Calculated properties

When an In atom (neighbours O at 2.06, 2.11, 2.20, 2.20, 2.44 and 2.45 Å; nearest metal Zn at 2.98 Å; 2.29 Å from the defect) at an O vacancy (charge +1; the missing O was bonded to 1 In, 1 Ga and 2 Zn; nearest metals Ga at 1.8 Å, Zn at 2.1 Å, In at 2.3 Å, Zn at 2.7 Å and Ga at 3.5 Å) in amorphous InGaZnO4 (cooled at 270 K/ps) is calculated with LAK on r2SCAN geometries (remark: a learned potential made the glass; it may ionize in a larger cell; this form is never the stable one in HSE06), the net s spin on the atom (in its PAW sphere) is 0.003 electrons, the net p spin on the atom (in its PAW sphere) is 0.004 electrons and the net d spin on the atom (in its PAW sphere) is 0.001 electrons.